Simulation summary

At the DFT-PBEsol level, Hf2TiMoSi4 (space group Pmm2) shows a formation energy of -0.44 eV/atom.

According to PBE+U, GdNiAg12 (space group Fm-3c) has a formation energy of 0.04 eV/atom.

According to DFT (r2SCAN), ordered PdSi0.5Ge0.5 (space group Pmc2_1) (remark: doubtful: it includes the strain energy of another functional's geometry) has a formation energy of -0.45 eV/atom.

At the DFT-PBE level, V5Fe3CoSb4 (space group R3m) shows a formation energy of -0.11 eV/atom.

At the DFT (LDA) level, TlIn (space group Imma) shows a formation energy of 0.02 eV/atom.

At the DFT-PBE level, HfTi6N7 (space group C2/m) shows a formation energy of -1.73 eV/atom.

According to PET-MAD-S 1.6 (machine-learned potential), Au2ZnSnS4 (space group I-42m) has a formation energy of -0.33 eV/atom.

According to vdW-DF-cx, ordered Ge0.5Sn0.5S (space group Pma2) (remark: doubtful: it includes the strain energy of another functional's geometry) has a formation energy of -0.50 eV/atom.

According to WC, AgSnF6 (space group P-1) (remark: doubtful: it relaxed to a cell whose proportions differ from the given one's by over 8%) has a formation energy of -1.98 eV/atom.

At the DFT-PBEsol level, ZrNb2CN2 (space group P3m1) shows a formation energy of -1.21 eV/atom.

At the DFT-PBE level, a 2D sheet of NiO (nickel oxide) shows a formation energy of -0.44 eV/atom.

At the optB88-vdW level, Sn4Pb4C5Ge3 (space group P3m1) (remark: doubtful: it includes the strain energy of another functional's geometry) shows a formation energy of 0.90 eV/atom.

At the PET-OMat-S (machine-learned potential) level, ZrTiNiSi3 (space group Amm2) shows a formation energy of -0.54 eV/atom.

At the PBE+U level, Ca3Mn2O6 (space group R-3c) shows a formation energy of -2.75 eV/atom.

At the SevenNet-0 (machine-learned potential) level, Zn2Sc3AlO8 (space group R-3m) shows a formation energy of -2.84 eV/atom.

According to PET-OMAD-S+D3(BJ) (machine-learned potential), YSc2AlN4 (space group P2) has a formation energy of -1.82 eV/atom.

At the SevenNet-0 (machine-learned potential) level, MgIn3 (space group Cmmm) (remark: doubtful: it relaxed to a cell whose proportions differ from the given one's by over 8%) shows a formation energy of -0.03 eV/atom.

According to BLYP, ordered Mg0.25Zn0.75O (space group P3m1) (remark: doubtful: it includes the strain energy of another functional's geometry) has a formation energy of -2.05 eV/atom.

At the MS2 level, HfZr2SiN4 (space group Pmm2) (remark: doubtful: it includes the strain energy of another functional's geometry) shows a formation energy of -1.25 eV/atom.

At the rev-vdW-DF2 level, W2Nb2Se3Te5 (space group P3m1) shows a formation energy of -0.40 eV/atom.

At the DFT (r2SCAN) level, TaRuIrCo (space group Pmmm) shows a formation energy of -0.36 eV/atom.

According to DFT-PBEsol, LiCrTiO4 (space group Imma) has a formation energy of -2.59 eV/atom.

According to revTPSS, Li6NBr3 (space group Fm-3m) (remark: doubtful: it includes the strain energy of another functional's geometry) has a formation energy of -1.12 eV/atom.

According to DFT (r2SCAN), In6NP3Sb2 (space group P3m1) has a formation energy of -0.11 eV/atom.

According to AM05, Ba2ZrTiO6 (space group Fm-3m) (started as Fm-3m) has a formation energy of -3.35 eV/atom.

At the SevenNet-l3i5+D3(BJ) (machine-learned potential) level, ScInN2 (space group Imma) shows a formation energy of -0.96 eV/atom.

At the DFT-PBE level, Sc2Ru3Pd3C2 (space group P-4m2) shows a formation energy of -0.27 eV/atom.

According to SCAN, VTaO4 (space group P2_1) (remark: doubtful: it includes the strain energy of another functional's geometry) has a formation energy of -2.93 eV/atom.

According to DFT (r2SCAN), CoAg3Cu2Sn6 (space group P-3m1) (remark: doubtful: it includes the strain energy of another functional's geometry) has a formation energy of 0.09 eV/atom.

At the SevenNet-0 (machine-learned potential) level, AuInAl (space group F-43m) shows a formation energy of -0.29 eV/atom.

According to DFT (LDA), BaSrPb2O6 (space group P4mm) has a formation energy of -2.03 eV/atom.

According to DFT-PBEsol, Mg3SSe2 (space group P3m1) has a formation energy of -1.27 eV/atom.